DFT results

Be2PN3 (space group Cmc2_1) (temperature: 300, grain: 20) was studied in HSE06, where its κph at 300 K along the most thermally conductive direction, from the BTE at the HSE06 level equals 149.49 W/m·K, its directionally averaged lattice thermal conductivity κL of the isotopically pure crystal at 300 K from the HSE06 phonon BTE equals 124.91 W/m·K, its relative contribution of four-phonon processes to the scattering of heat-carrying modes at 300 K, from the Boltzmann transport equation with HSE06 equals 2.7 %, its cutoff MFP giving half of the total lattice thermal conductivity at 300 K by the BTE with the HSE06 hybrid functional equals 148.5 nm, its BTE-calculated a-axis lattice thermal conductivity κL at T = 300 K at the HSE06 level equals 104.65 W/m·K and its κ_lat along the b axis at 300 K from the phonon Boltzmann equation in HSE06 equals 119.91 W/m·K.
ZnGeTeO6 (space group P312) (temperature: 300) was studied in HSE06, where its κph at 300 K along the most thermally conductive direction, from the BTE at the HSE06 level equals 7.35 W/m·K, its directionally averaged lattice thermal conductivity κL of the isotopically pure crystal at 300 K from the HSE06 phonon BTE equals 6.50 W/m·K, its relative contribution of four-phonon processes to the scattering of heat-carrying modes at 300 K, from the Boltzmann transport equation with HSE06 equals 15.2 %, its cutoff MFP giving half of the total lattice thermal conductivity at 300 K by the BTE with the HSE06 hybrid functional equals 18.8 nm, its BTE-calculated a-axis lattice thermal conductivity κL at T = 300 K at the HSE06 level equals 7.35 W/m·K and its κ_lat along the b axis at 300 K from the phonon Boltzmann equation in HSE06 equals 7.35 W/m·K.
Cu3OF4 (space group C2/c) (temperature: 300) was studied in HSE06 (remark: without scattering by spins), where its κph at 300 K along the most thermally conductive direction, from the BTE at the HSE06 level equals 7.69 W/m·K, its directionally averaged lattice thermal conductivity κL of the isotopically pure crystal at 300 K from the HSE06 phonon BTE equals 4.58 W/m·K, its BTE-calculated a-axis lattice thermal conductivity κL at T = 300 K at the HSE06 level equals 3.14 W/m·K, its κ_lat along the b axis at 300 K from the phonon Boltzmann equation in HSE06 equals 4.13 W/m·K and its κL along c at 300 K (HSE06, phonon BTE) equals 7.68 W/m·K.
Within HSE06, TlIr3Sb2Te6 (space group C2/m) (temperature: 300) (remark: k-mesh untested) is found to have a κph at 300 K along the most thermally conductive direction, from the BTE at the HSE06 level of 4.90 W/m·K, a directionally averaged lattice thermal conductivity κL of the isotopically pure crystal at 300 K from the HSE06 phonon BTE of 2.34 W/m·K, a BTE-calculated a-axis lattice thermal conductivity κL at T = 300 K at the HSE06 level of 0.63 W/m·K, a κ_lat along the b axis at 300 K from the phonon Boltzmann equation in HSE06 of 4.90 W/m·K and a κL along c at 300 K (HSE06, phonon BTE) of 1.19 W/m·K.
Within HSE06, the lanthanum neodymium aluminum oxide LaNdAl2O6 (space group R32) (temperature: 300, grain: 20) is found to have a κph at 300 K along the most thermally conductive direction, from the BTE at the HSE06 level of 8.07 W/m·K, a directionally averaged lattice thermal conductivity κL of the isotopically pure crystal at 300 K from the HSE06 phonon BTE of 6.52 W/m·K, a relative contribution of four-phonon processes to the scattering of heat-carrying modes at 300 K, from the Boltzmann transport equation with HSE06 of 13.0 %, a cutoff MFP giving half of the total lattice thermal conductivity at 300 K by the BTE with the HSE06 hybrid functional of 3.2 nm, a BTE-calculated a-axis lattice thermal conductivity κL at T = 300 K at the HSE06 level of 5.72 W/m·K and a κ_lat along the b axis at 300 K from the phonon Boltzmann equation in HSE06 of 5.72 W/m·K.
Experimentally, AlSb (F-43m) has a thermal conductivity of 0.6 W/(cm K) (298 K, lattice part). wurtzite aluminium antimonide (temperature: 300) was studied in HSE06, where its κph at 300 K along the most thermally conductive direction, from the BTE at the HSE06 level equals 49.67 W/m·K, its directionally averaged lattice thermal conductivity κL of the isotopically pure crystal at 300 K from the HSE06 phonon BTE equals 50.99 W/m·K, its relative contribution of four-phonon processes to the scattering of heat-carrying modes at 300 K, from the Boltzmann transport equation with HSE06 equals 22.8 %, its cutoff MFP giving half of the total lattice thermal conductivity at 300 K by the BTE with the HSE06 hybrid functional equals 288.2 nm, its BTE-calculated a-axis lattice thermal conductivity κL at T = 300 K at the HSE06 level equals 49.67 W/m·K and its κ_lat along the b axis at 300 K from the phonon Boltzmann equation in HSE06 equals 49.67 W/m·K.
Within HSE06, the cesium mercury tin telluride Cs2HgSnTe4 (space group I-42m) (temperature: 300) is found to have a κph at 300 K along the most thermally conductive direction, from the BTE at the HSE06 level of 0.82 W/m·K, a directionally averaged lattice thermal conductivity κL of the isotopically pure crystal at 300 K from the HSE06 phonon BTE of 0.46 W/m·K, a relative contribution of four-phonon processes to the scattering of heat-carrying modes at 300 K, from the Boltzmann transport equation with HSE06 of 14.9 %, a cutoff MFP giving half of the total lattice thermal conductivity at 300 K by the BTE with the HSE06 hybrid functional of 8.4 nm, a BTE-calculated a-axis lattice thermal conductivity κL at T = 300 K at the HSE06 level of 0.28 W/m·K and a κ_lat along the b axis at 300 K from the phonon Boltzmann equation in HSE06 of 0.28 W/m·K.
Within HSE06, magnesium monosulfide (MgS) (space group P6_3mc) is found to have a κph at 300 K along the most thermally conductive direction, from the BTE at the HSE06 level of 32.46 W/m·K.
Within HSE06, actinium sesquioxide (Ac2O3) (space group C2/m) (temperature: 300) is found to have a κph at 300 K along the most thermally conductive direction, from the BTE at the HSE06 level of 1.58 W/m·K, a directionally averaged lattice thermal conductivity κL of the isotopically pure crystal at 300 K from the HSE06 phonon BTE of 1.32 W/m·K, a relative contribution of four-phonon processes to the scattering of heat-carrying modes at 300 K, from the Boltzmann transport equation with HSE06 of 20.8 %, a cutoff MFP giving half of the total lattice thermal conductivity at 300 K by the BTE with the HSE06 hybrid functional of 4.2 nm, a BTE-calculated a-axis lattice thermal conductivity κL at T = 300 K at the HSE06 level of 1.08 W/m·K and a κ_lat along the b axis at 300 K from the phonon Boltzmann equation in HSE06 of 1.58 W/m·K.
Within HSE06, Al2Ti2SiO9 (space group C2/c) (temperature: 300) is found to have a κph at 300 K along the most thermally conductive direction, from the BTE at the HSE06 level of 4.10 W/m·K, a directionally averaged lattice thermal conductivity κL of the isotopically pure crystal at 300 K from the HSE06 phonon BTE of 3.51 W/m·K, a relative contribution of four-phonon processes to the scattering of heat-carrying modes at 300 K, from the Boltzmann transport equation with HSE06 of 18.8 %, a cutoff MFP giving half of the total lattice thermal conductivity at 300 K by the BTE with the HSE06 hybrid functional of 8.8 nm, a BTE-calculated a-axis lattice thermal conductivity κL at T = 300 K at the HSE06 level of 2.91 W/m·K and a κ_lat along the b axis at 300 K from the phonon Boltzmann equation in HSE06 of 4.10 W/m·K.
scandium oxysulphide (Sc2O2S) (space group P-3m1) (temperature: 300, grain: 20) was studied in HSE06, where its κph at 300 K along the most thermally conductive direction, from the BTE at the HSE06 level equals 15.97 W/m·K, its directionally averaged lattice thermal conductivity κL of the isotopically pure crystal at 300 K from the HSE06 phonon BTE equals 14.40 W/m·K, its relative contribution of four-phonon processes to the scattering of heat-carrying modes at 300 K, from the Boltzmann transport equation with HSE06 equals 5.6 %, its cutoff MFP giving half of the total lattice thermal conductivity at 300 K by the BTE with the HSE06 hybrid functional equals 22.6 nm, its BTE-calculated a-axis lattice thermal conductivity κL at T = 300 K at the HSE06 level equals 15.97 W/m·K and its κ_lat along the b axis at 300 K from the phonon Boltzmann equation in HSE06 equals 15.97 W/m·K.
CoAl5(BO3)6 (space group P-3) (temperature: 300) was studied in HSE06, where its κph at 300 K along the most thermally conductive direction, from the BTE at the HSE06 level equals 35.98 W/m·K, its directionally averaged lattice thermal conductivity κL of the isotopically pure crystal at 300 K from the HSE06 phonon BTE equals 34.32 W/m·K, its relative contribution of four-phonon processes to the scattering of heat-carrying modes at 300 K, from the Boltzmann transport equation with HSE06 equals 2.2 %, its cutoff MFP giving half of the total lattice thermal conductivity at 300 K by the BTE with the HSE06 hybrid functional equals 46.4 nm, its BTE-calculated a-axis lattice thermal conductivity κL at T = 300 K at the HSE06 level equals 35.98 W/m·K and its κ_lat along the b axis at 300 K from the phonon Boltzmann equation in HSE06 equals 35.98 W/m·K.
calcium metavanadate (CaV2O6) (space group C2/m) (temperature: 300) was studied in HSE06, where its κph at 300 K along the most thermally conductive direction, from the BTE at the HSE06 level equals 5.39 W/m·K, its directionally averaged lattice thermal conductivity κL of the isotopically pure crystal at 300 K from the HSE06 phonon BTE equals 3.35 W/m·K, its relative contribution of four-phonon processes to the scattering of heat-carrying modes at 300 K, from the Boltzmann transport equation with HSE06 equals 30.7 %, its cutoff MFP giving half of the total lattice thermal conductivity at 300 K by the BTE with the HSE06 hybrid functional equals 3.8 nm, its BTE-calculated a-axis lattice thermal conductivity κL at T = 300 K at the HSE06 level equals 1.93 W/m·K and its κ_lat along the b axis at 300 K from the phonon Boltzmann equation in HSE06 equals 5.39 W/m·K.
Within HSE06, HfZrO4 (space group I-4m2) (temperature: 300, grain: 20) is found to have a κph at 300 K along the most thermally conductive direction, from the BTE at the HSE06 level of 19.83 W/m·K, a directionally averaged lattice thermal conductivity κL of the isotopically pure crystal at 300 K from the HSE06 phonon BTE of 16.08 W/m·K, a relative contribution of four-phonon processes to the scattering of heat-carrying modes at 300 K, from the Boltzmann transport equation with HSE06 of 9.0 %, a cutoff MFP giving half of the total lattice thermal conductivity at 300 K by the BTE with the HSE06 hybrid functional of 44.1 nm, a BTE-calculated a-axis lattice thermal conductivity κL at T = 300 K at the HSE06 level of 19.83 W/m·K and a κ_lat along the b axis at 300 K from the phonon Boltzmann equation in HSE06 of 19.83 W/m·K.
the lead copper gallium oxide Pb2CuGaO4 (space group P2_1/c) (temperature: 300) was studied in HSE06, where its κph at 300 K along the most thermally conductive direction, from the BTE at the HSE06 level equals 1.10 W/m·K, its directionally averaged lattice thermal conductivity κL of the isotopically pure crystal at 300 K from the HSE06 phonon BTE equals 0.82 W/m·K, its relative contribution of four-phonon processes to the scattering of heat-carrying modes at 300 K, from the Boltzmann transport equation with HSE06 equals 20.4 %, its cutoff MFP giving half of the total lattice thermal conductivity at 300 K by the BTE with the HSE06 hybrid functional equals 11.3 nm, its BTE-calculated a-axis lattice thermal conductivity κL at T = 300 K at the HSE06 level equals 0.96 W/m·K and its κ_lat along the b axis at 300 K from the phonon Boltzmann equation in HSE06 equals 0.83 W/m·K.
Within HSE06, TiGeO4 (space group Cmmm) (temperature: 300) is found to have a κph at 300 K along the most thermally conductive direction, from the BTE at the HSE06 level of 27.27 W/m·K, a directionally averaged lattice thermal conductivity κL of the isotopically pure crystal at 300 K from the HSE06 phonon BTE of 19.09 W/m·K, a relative contribution of four-phonon processes to the scattering of heat-carrying modes at 300 K, from the Boltzmann transport equation with HSE06 of 6.7 %, a cutoff MFP giving half of the total lattice thermal conductivity at 300 K by the BTE with the HSE06 hybrid functional of 25.0 nm, a BTE-calculated a-axis lattice thermal conductivity κL at T = 300 K at the HSE06 level of 15.71 W/m·K and a κ_lat along the b axis at 300 K from the phonon Boltzmann equation in HSE06 of 13.41 W/m·K.
Be2SiO4 (space group R-3) (temperature: 300) was studied in HSE06, where its κph at 300 K along the most thermally conductive direction, from the BTE at the HSE06 level equals 81.44 W/m·K, its directionally averaged lattice thermal conductivity κL of the isotopically pure crystal at 300 K from the HSE06 phonon BTE equals 61.76 W/m·K, its relative contribution of four-phonon processes to the scattering of heat-carrying modes at 300 K, from the Boltzmann transport equation with HSE06 equals 2.6 %, its cutoff MFP giving half of the total lattice thermal conductivity at 300 K by the BTE with the HSE06 hybrid functional equals 166.8 nm, its BTE-calculated a-axis lattice thermal conductivity κL at T = 300 K at the HSE06 level equals 51.14 W/m·K and its κ_lat along the b axis at 300 K from the phonon Boltzmann equation in HSE06 equals 51.14 W/m·K.
the indium iridium sulfide InIrS3 (space group R-3) (temperature: 300) was studied in HSE06, where its κph at 300 K along the most thermally conductive direction, from the BTE at the HSE06 level equals 10.17 W/m·K, its directionally averaged lattice thermal conductivity κL of the isotopically pure crystal at 300 K from the HSE06 phonon BTE equals 8.88 W/m·K, its relative contribution of four-phonon processes to the scattering of heat-carrying modes at 300 K, from the Boltzmann transport equation with HSE06 equals 7.5 %, its cutoff MFP giving half of the total lattice thermal conductivity at 300 K by the BTE with the HSE06 hybrid functional equals 95.0 nm, its BTE-calculated a-axis lattice thermal conductivity κL at T = 300 K at the HSE06 level equals 10.17 W/m·K and its κ_lat along the b axis at 300 K from the phonon Boltzmann equation in HSE06 equals 10.17 W/m·K.
CaZr(AsO4)2 (space group I-4m2) was studied in HSE06, where its κph at 300 K along the most thermally conductive direction, from the BTE at the HSE06 level equals 10.89 W/m·K.
the magnesium nickel manganese fluoride MgNiMnF6 (space group P4_2nm) (temperature: 300) was studied in HSE06 (remark: without scattering by spins), where its κph at 300 K along the most thermally conductive direction, from the BTE at the HSE06 level equals 9.15 W/m·K, its directionally averaged lattice thermal conductivity κL of the isotopically pure crystal at 300 K from the HSE06 phonon BTE equals 8.07 W/m·K, its BTE-calculated a-axis lattice thermal conductivity κL at T = 300 K at the HSE06 level equals 7.40 W/m·K, its κ_lat along the b axis at 300 K from the phonon Boltzmann equation in HSE06 equals 7.40 W/m·K and its κL along c at 300 K (HSE06, phonon BTE) equals 9.15 W/m·K.
intermetallic Ta2Pt2InGa (space group P-4m2) (temperature: 300) was studied in HSE06, where its κph at 300 K along the most thermally conductive direction, from the BTE at the HSE06 level equals 18.66 W/m·K, its directionally averaged lattice thermal conductivity κL of the isotopically pure crystal at 300 K from the HSE06 phonon BTE equals 18.25 W/m·K, its relative contribution of four-phonon processes to the scattering of heat-carrying modes at 300 K, from the Boltzmann transport equation with HSE06 equals 4.4 %, its cutoff MFP giving half of the total lattice thermal conductivity at 300 K by the BTE with the HSE06 hybrid functional equals 69.2 nm, its BTE-calculated a-axis lattice thermal conductivity κL at T = 300 K at the HSE06 level equals 18.66 W/m·K and its κ_lat along the b axis at 300 K from the phonon Boltzmann equation in HSE06 equals 18.66 W/m·K.
the zinc beryllium selenide ZnBe3Se4 (space group P-43m) (temperature: 300) was studied in HSE06, where its κph at 300 K along the most thermally conductive direction, from the BTE at the HSE06 level equals 29.30 W/m·K, its directionally averaged lattice thermal conductivity κL of the isotopically pure crystal at 300 K from the HSE06 phonon BTE equals 33.97 W/m·K, its relative contribution of four-phonon processes to the scattering of heat-carrying modes at 300 K, from the Boltzmann transport equation with HSE06 equals 6.3 %, its cutoff MFP giving half of the total lattice thermal conductivity at 300 K by the BTE with the HSE06 hybrid functional equals 176.3 nm, its BTE-calculated a-axis lattice thermal conductivity κL at T = 300 K at the HSE06 level equals 29.30 W/m·K and its κ_lat along the b axis at 300 K from the phonon Boltzmann equation in HSE06 equals 29.30 W/m·K.
Within HSE06, the zirconium tin oxide ZrSn2O6 (space group Cmmm) (temperature: 300) is found to have a κph at 300 K along the most thermally conductive direction, from the BTE at the HSE06 level of 39.10 W/m·K, a directionally averaged lattice thermal conductivity κL of the isotopically pure crystal at 300 K from the HSE06 phonon BTE of 29.18 W/m·K, a relative contribution of four-phonon processes to the scattering of heat-carrying modes at 300 K, from the Boltzmann transport equation with HSE06 of 4.0 %, a cutoff MFP giving half of the total lattice thermal conductivity at 300 K by the BTE with the HSE06 hybrid functional of 65.2 nm, a BTE-calculated a-axis lattice thermal conductivity κL at T = 300 K at the HSE06 level of 22.89 W/m·K and a κ_lat along the b axis at 300 K from the phonon Boltzmann equation in HSE06 of 22.83 W/m·K.
behierite (tantalum orthoborate) (temperature: 300) was studied in HSE06, where its κph at 300 K along the most thermally conductive direction, from the BTE at the HSE06 level equals 55.82 W/m·K, its directionally averaged lattice thermal conductivity κL of the isotopically pure crystal at 300 K from the HSE06 phonon BTE equals 48.62 W/m·K, its relative contribution of four-phonon processes to the scattering of heat-carrying modes at 300 K, from the Boltzmann transport equation with HSE06 equals 2.4 %, its cutoff MFP giving half of the total lattice thermal conductivity at 300 K by the BTE with the HSE06 hybrid functional equals 197.6 nm, its BTE-calculated a-axis lattice thermal conductivity κL at T = 300 K at the HSE06 level equals 44.76 W/m·K and its κ_lat along the b axis at 300 K from the phonon Boltzmann equation in HSE06 equals 44.76 W/m·K.